Calculated properties

With r2SCAN+rVV10, we obtain for a free-standing (110) slab of monoclinic (P21/c) Hf0.5Zr0.5O2 with 8 cation layers (hafnium and zirconium in alternating planes, 1 × (replacement of 3 O with 2 N) on each side per 38 Å² surface cell) (remark: not checked against measurements) a cation sublattice layer spacing L1–L2 (L1 at the face with the higher vacuum level E_vac) of 1.493 Å, a cation sublattice layer spacing L2–L3 (L1 at the face with the higher vacuum level E_vac) of 2.035 Å, a cation sublattice layer spacing L3–L4 (L1 at the face with the higher vacuum level E_vac) of 1.564 Å, a cation sublattice layer spacing L4–L5 (L1 at the face with the higher vacuum level E_vac) of 2.095 Å, a cation sublattice layer spacing L5–L6 (L1 at the face with the higher vacuum level E_vac) of 1.546 Å and a cation sublattice layer spacing L6–L7 (L1 at the face with the higher vacuum level E_vac) of 2.066 Å.
With HSE06 (relaxed in HSE06), we obtain for Cl on O's site in amorphous Ga2O3 (at an O site originally bonded to Ga at 1.86 Å, Ga at 1.86 Å, Ga at 1.91 Å) (remark: a learned potential made the glass; not checked against measurements; one site in one model) a Fermi level, counted upwards from the conduction band minimum, at which the ion takes two electrons and parts into a neutral O vacancy and a distant ion (charge +1) of -0.54 eV.
Calculations on a Si atom (bonded to 4 O at 1.61 to 1.64 Å; bonded to the added O; 2.6 Å into the amorphous SiO2 from the Si/SiO2 interface at the channel's upper face) at interstitial O (charge 0; 1.4 Å into the amorphous SiO2 from the Si/SiO2 interface at the channel's upper face) in a stack of HfO2/SiO2 on a (001)-oriented silicon substrate with HSE06 ΔSCF (remark: atoms' shifts narrowly missed their lab check; one small model of the interface; atoms move off their sites; the frozen core made Si's shifts 12% too large in test molecules; includes this model's interface dipole) yield a Si 2p CLS vs. the average BE inside defect-free Si of 4.00 eV.
With harmonic transition-state theory on optB88-vdW//rev-vdW-DF2, we obtain for the reaction SiH3CH2CHCH2* → CH2CHCH2* + SiH3* on Ni/Si-terminated NiSi(010) (axes b < a < c) (remark: the same calculation in rev-vdW-DF2 missed its lab check on barriers; a much lower path may exist) a log10 kf(200 °C) in s⁻¹ of -2.0, a log10 kf(300 °C) in s⁻¹ of 0.8, a log10 kf(400 °C) in s⁻¹ of 2.8 and a log10 of the reactive sticking probability at 300 °C of 0.0.
Calculations on substitutional aluminum on the yttrium site in cubic yttrium oxide (Ia-3) (on Y bonded to 6 O at 2.28 Å on average, magnetization 2 μB per cell at charge +2 and 1 μB per cell at charge +1) with r2SCAN (remark: one charge would lose its carrier to a band; the host also self-traps holes; from an extrapolated curve; such barriers missed their lab check, and real ones can be far lower) yield an Eb,p (classical, CC diagram, q = +1 before capture) of 0.19 eV and a Marcus activation energy for hole capture by the defect in charge state +1 of 0.18 eV.
With LC-ωPBE-D3(BJ)/SMD//B3LYP-D4, we obtain for Si-O cleavage by aqueous HO2⁻ (O-O bond preserved) in a Si(OSiH3)2(OH)-OH cluster representing SiO2 (3 additional explicit water molecules, 1 M etchant, associative mechanism) (remark: this method missed its lab check) a free energy of activation ΔG_act (25 °C, max. rise from reactants or any prior minimum) of 69.6 kJ/mol and a base-10 logarithm of the per-bond Eyring rate in s⁻¹ at 25 °C and an etchant concentration of 1 mol L⁻¹ of 0.6.
With r2SCAN, we obtain for a free-standing 1.83 nm thick (001) film of ZrSi2 (Cmcm) (10 atomic layers, 300 K, current along [100]) (remark: not checked against measurements) a ballistic conductance per width G/W at -0.2 eV relative to the Fermi level of 7.97 G₀/nm, a ballistic conductance per width G/W at -0.1 eV relative to the Fermi level of 7.21 G₀/nm, a ballistic conductance per width G/W at +0.1 eV relative to the Fermi level of 4.68 G₀/nm and a ballistic conductance per width G/W at +0.2 eV relative to the Fermi level of 3.77 G₀/nm.
With LDA, we obtain for wurtzite-type AlN with iron substituted on 25% of the cation sites (zero stress, one Al36Fe12N48 special quasirandom structure (SQS)) (remark: not checked against measurements; an electronic state is unsure) a lattice parameter a of 3.098 Å and a lattice constant c of 4.966 Å.
Calculations on the Si-O pair (Si on Ru's site and interstitial O) in Ru (P63/mmc) (96-site supercell) with PBEsol on rescaled r2SCAN geometries (remark: not checked against measurements) yield a binding energy Eb in the most energetically favorable arrangement identified (positive values indicate attraction) of 1.329 eV.
Calculations on NbCl5 adsorbed on the Si-terminated NbSi2(10-12) surface precovered with 13.7 Si atoms/nm² (supercell area of 1.53 nm²) with rev-vdW-DF2 (remark: this method missed its lab check on clean surfaces; a ligand has nearly left the adsorbed molecule; the layer has a lower arrangement that the search missed) yield a chemisorption or physisorption energy (negative if bound) of -1.51 eV.
With r2SCAN, we obtain for a fluorine interstitial defect in C-type dysprosium oxide a QTAIM charge of the F atom with the defect in the +1 charge state of -0.83 e.
Calculations on gaseous Sn(SiCl2CH3)(CH3)3 with ωB97X-D3(BJ) yield a magnitude of the dipole moment of 2.58 D.
With r2SCAN on HSE06 geometries, we obtain for B on Si's site next to N on O's site in Si2N2O (Cmc21) (charge -1, spin 1/2, about C1 symmetry, nucleus: O with 2 Si at 1.61 to 1.63 Å, 5.01 Å from the atom with the most spin) (remark: in a test radical the isotropic part was over 25% off the all-electron value) an a_iso(¹⁷O) of -3.77 MHz and an A_dip(¹⁷O) (A∥ = A_iso + 2A_dip) of -0.50 MHz.
Calculations on gaseous In(OH)3 (name: trihydroxoindium) with binary-encounter-Bethe (BEB) theory on G0W0 levels//ωB97X-D3(BJ) (remark: not checked against measurements) yield an electron-impact total ionization cross section (TICS) at 12 eV of 0.0858 Å², an electron-impact total ionization cross section (TICS) at 15 eV of 1.08 Å², an electron-impact total ionization cross section (TICS) at 20 eV of 3.01 Å², an electron-impact total ionization cross section (TICS) at 30 eV of 5.90 Å², an electron-impact total ionization cross section (TICS) at 50 eV of 9.00 Å² and an electron-impact total ionization cross section (TICS) at 70 eV of 10.1 Å².
With RPBE//r2SCAN+rVV10, we obtain for the reaction O-H* + Zr(NEt2)4 → O-Zr(NEt2)3* + HNEt2 (first ligand exchange) on hydroxylated m-ZrO2(-111) surface with 4.5 nm⁻² of bridging OH (cell area 1.33 nm²) (remark: r2SCAN+rVV10 missed its lab check on barriers; a barrierless path may exist; includes a rearrangement after desorption) an overall activation energy (maximum energy increase from any state to any later state, including desorption) of 1.56 eV.
Calculations on the gas-phase oxidative addition Cu(acac) + H2O → CuH(acac)(OH) (acac: acetylacetonate) with PW6B95-D3(BJ)//ωB97X-D3(BJ) (remark: the same calculation in ωB97M-V missed its lab check on transition metals' reaction enthalpies; a species has a lower, rearranged form) yield an enthalpy of reaction at 298 K of 101.9 kJ/mol.